Calculated properties

- gaseous InCl2(NMe2), name: dichloro(dimethylamido)indium: ωB97X-D3(BJ) In–Cl distance (center to ligand) 2.300 Å, In-N internuclear distance 1.975 Å, Cl–In–Cl angle 119 degrees, min ∠Cl-In-N 120 degrees, θ_max(Cl–In–N) 121 degrees
- product complex of the vapor-phase ligand redistribution InCl3 + Zn(C2H5)2 → In(C2H5)Cl2 + Zn(C2H5)Cl, multiplicity = 1: ωB97X-D3(BJ) length of the In–Cl bond that is cleaved in the reaction 2.51 Å, In–Cl Mayer BO (bond cleaved in the reaction) 0.47, length of the Zn–C bond that is cleaved in the reaction 4.84 Å, Zn–C Mayer BO (bond cleaved in the reaction) 0.00, In–C distance (bond formed in the reaction) 2.12 Å, Mayer bond order (MBO) of the In–C bond created during the reaction 1.04
- gaseous InCl2⁻, singlet, anion of: indium dichloride: ωB97X-D3(BJ) In–Cl distance (center to ligand) 2.535 Å, Cl–In–Cl angle 98 degrees
- the gas-phase protolysis In(CH3)3 + HCl → In(CH3)2Cl + CH4: ωB97X-D3(BJ) In–Cl internuclear separation for the new bond in the first-listed product 2.36 Å, MBO of the newly formed In–Cl bond in product 1 0.92, Hirshfeld charge of In in the first product 0.62 e, d(H–C) of the new bond in the second product 1.10 Å, Mayer bond index for the H-C bond formed in the second product 1.00
- reaction intermediate of InCl3 + AlH3 → InHCl2 + AlH2Cl (ligand exchange, gas phase), spin singlet, original and newly formed bonds coexisting: ωB97X-D3(BJ) length of the In–Cl bond that is cleaved in the reaction 2.52 Å, In–Cl Mayer BO (bond cleaved in the reaction) 0.45, length of the Al–H bond that is cleaved in the reaction 1.79 Å, Al–H Mayer BO (bond cleaved in the reaction) 0.43, In–H distance (bond formed in the reaction) 1.83 Å, Mayer bond order (MBO) of the In–H bond created during the reaction 0.50
- transition structure for forming InCl2 and CH3Cl from InCl3 and CH3 by gas-phase abstraction, via the spin-doublet route: ωB97X-D3(BJ) d(In–Cl) of the breaking bond 2.45 Å, Mayer bond order of the breaking In–Cl bond 0.76, distance between the C and Cl atoms of the bond being made 2.15 Å, MBO of the forming C–Cl bond 0.43
- the gas-phase ligand exchange In(CH3)3 + Al(CH3)2Cl → In(CH3)2Cl + Al(CH3)3: ωB97X-D3(BJ) In–Cl internuclear separation for the new bond in the first-listed product 2.36 Å, MBO of the newly formed In–Cl bond in product 1 0.92, Hirshfeld charge of In in the first product 0.62 e, d(Al–C) of the new bond in the second product 1.96 Å, Mayer bond index for the Al-C bond formed in the second product 1.05, Hirshfeld charge on Al in the second product 0.59 e
- gaseous InCl(OH)⁺, singlet, cation of: chloro(hydroxo)indium: ωB97X-D3(BJ) In-Cl internuclear distance 2.192 Å, In-O internuclear distance 1.886 Å, chlorine–indium–oxygen angle 174 degrees
- the product complex of the gas-phase silylation InCl3 + Si2H6 → In(SiH3)Cl2 + SiH3Cl, singlet: ωB97X-D3(BJ) length of the In–Cl bond that is cleaved in the reaction 2.75 Å, In–Cl Mayer BO (bond cleaved in the reaction) 0.27, scissile Si–Si bond distance 5.75 Å, Mayer bond order of the breaking Si–Si bond 0.00, In–Si distance (bond formed in the reaction) 2.52 Å, Mayer bond order (MBO) of the In–Si bond created during the reaction 0.94